Computed values

amorphous Si58Sr42 oxide
functional: a learned potential
ρ_mass: 3.321 g/cm^3
atomic density: 65.86 atoms/nm³
mean cation co-ordination number: 5.207

non-crystalline Ge₁₀Sb₄₆Te₄₄
functional: r²SCAN with HSE06's shift
remark: a learned potential made the glass; this method failed a lab check: Tauc gap, between like materials
computed Tauc optical gap: 0.445 eV

amorphous Ta40Nb30Ti23Si7 oxide
functional: r²SCAN+rVV10
remark: a learned potential made the glass
mass density ρm: 5.487 g/cm^3
Young's modulus of elasticity: 85.1 GPa
mean number of nearest neighbours around a cation: 5.48
average bond length d_avg: 1.932 Å
energy of formation: -3.01 eV atom⁻¹

non-crystalline Al₀.₅₆Si₀.₃₈Ti₀.₀₆OxNy (N/(N+O) = 0.32)
functional: DFT-HSE06
remark: a learned potential made the glass
computed band gap Eg including band-tail states: 3.56 eV

amorphous Fe62P20B18
functional: DFT-r2SCAN
remark: a learned potential made the glass
mass density ρm: 6.585 g/cm^3
average CN: 11.0
average bond length d_avg: 2.429 Å
energy of formation: -0.0882 eV atom⁻¹

a-Co₆₈Fe₁₆P₁₆
functional: DFT-r2SCAN
remark: a learned potential made the glass
mass density ρm: 8.066 g/cm^3
average CN: 12.3
average bond length d_avg: 2.507 Å
energy of formation: -0.0759 eV atom⁻¹

amorphous Ge14Te62S24
functional: r²SCAN with HSE06's shift
remark: a learned potential made the glass; this method failed a lab check: Tauc gap, between like materials
computed Tauc optical gap: 0.683 eV

amorphous Ge32As17Se51
functional: r²SCAN with HSE06's shift
remark: a learned potential made the glass; this method failed a lab check: Tauc gap, between like materials
computed Tauc optical gap: 1.18 eV

non-crystalline Zr₀.₇₂La₀.₁₈Sc₀.₁O₁.₈₆
functional: r²SCAN with HSE06's shift
remark: a learned potential made the glass
computed Tauc optical gap: 5.21 eV
optical constant n at 633 nm: 2.159

non-crystalline Si₀.₈₁N₀.₁₉ (ρ = 2.563 g/cm³)
functional: r²SCAN with HSE06's shift
remark: a learned potential made the glass; this method failed a lab check: refractive index
optical constant n at 633 nm: 3.918

a-Si₃₃W₆₇
functional: DFT-r2SCAN
remark: a learned potential made the glass
mass density ρm: 14.58 g/cm^3
average CN: 12.3
average bond length d_avg: 2.788 Å
energy of formation: 0.132 eV atom⁻¹

amorphous Hf55Nb45 oxide
functional: r²SCAN+rVV10
remark: a learned potential made the glass
mass density ρm: 6.983 g/cm^3
Young's modulus of elasticity: 119 GPa
mean number of nearest neighbours around a cation: 6.19
average bond length d_avg: 2.056 Å
energy of formation: -3.30 eV atom⁻¹

non-crystalline Ge₉Se₉₁
functional: r²SCAN with HSE06's shift
remark: a learned potential made the glass
optical constant n at 1550 nm: 2.562

amorphous Zn39Hf27Sn22Zr12 oxide
functional: r²SCAN+rVV10
remark: a learned potential made the glass
mass density ρm: 7.026 g/cm^3
Young's modulus of elasticity: 119 GPa
mean number of nearest neighbours around a cation: 5.48
average bond length d_avg: 2.065 Å
energy of formation: -2.55 eV atom⁻¹

non-crystalline Hf₀.₆₇Ti₀.₂₃Al₀.₁O₁.₉₅
functional: r²SCAN with HSE06's shift
remark: a learned potential made the glass
computed Tauc optical gap: 4.30 eV
optical constant n at 633 nm: 2.140

non-crystalline Hf₀.₇₈Zr₀.₁₂Ti₀.₁O₂
functional: r²SCAN+rVV10
remark: a learned potential made the glass
mass density ρm: 8.516 g/cm^3
Young's modulus of elasticity: 145 GPa
mean number of nearest neighbours around a cation: 6.38
average bond length d_avg: 2.094 Å
energy of formation: -3.68 eV atom⁻¹